{"formula": "MgAl3B8", "sg": "Pmmm", "case": "neutral B vacancy (site 3 of 3), 48-atom cell", "xc": "PBEsol", "DOS near EF (about ±0.4 eV) [states/eV per atom]": 0.162}
{"formula": "Ge3Sn", "sg": "P-4m2", "xc": "PBE", "DOS near EF (about ±0.4 eV) [states/eV per atom]": 0.075}
{"formula": "YPt2Si2", "sg": "P4/nmm", "xc": "r2SCAN", "remark": "doubtful: the average over energy may be far from the value at the Fermi level itself, and can even change the other way", "DOS near EF (about ±0.4 eV) [states/eV per atom]": 0.423}
{"formula": "Ta2Nb2C3", "sg": "R3m", "xc": "PBEsol", "DOS near EF (about ±0.4 eV) [states/eV per atom]": 0.384}
{"formula": "InAlAsSb", "sg": "P3m1", "xc": "PBEsol", "DOS near EF (about ±0.4 eV) [states/eV per atom]": 0.084}
{"formula": "Ta3MoWC5", "sg": "Imm2", "xc": "PBEsol", "DOS near EF (about ±0.4 eV) [states/eV per atom]": 0.413}
{"formula": "TiTaCo8Cu2", "sg": "R3m", "xc": "r2SCAN", "remark": "doubtful", "DOS near EF (about ±0.4 eV) [states/eV per atom]": 0.904, "near-EF spin polarization [%]": -52.39, "largest atomic spin magnetic moment [μB]": 1.697}
{"formula": "TaMoCN", "sg": "P3m1", "case": "Bi replacing Ta (BiTa) (next to 6 C), 1 of 8 replaced", "xc": "r2SCAN", "DOS near EF (about ±0.4 eV) [states/eV per atom]": 0.292}
{"formula": "Ag3Cu2In", "sg": "P-6m2", "case": "Pd replacing Ag (PdAg) (next to 12 Ag), 1 of 12 replaced", "xc": "r2SCAN", "DOS near EF (about ±0.4 eV) [states/eV per atom]": 0.266}
{"formula": "ZrCo6Ge6", "sg": "P6/mmm", "xc": "LDA", "remark": "doubtful: the average over energy may be far from the value at the Fermi level itself, and can even change the other way", "DOS near EF (about ±0.4 eV) [states/eV per atom]": 0.679}
{"formula": "TiSnS2Te2", "sg": "P3m1", "case": "Ga replacing Sn (GaSn), 1 of 4 replaced", "xc": "r2SCAN+D3(BJ)", "remark": "doubtful", "DOS near EF (about ±0.4 eV) [states/eV per atom]": 0.333}
{"formula": "tetragonal tungsten disilicide", "case": "Hf replacing W (HfW), 1 of 9 replaced", "xc": "PBE", "DOS near EF (about ±0.4 eV) [states/eV per atom]": 0.206}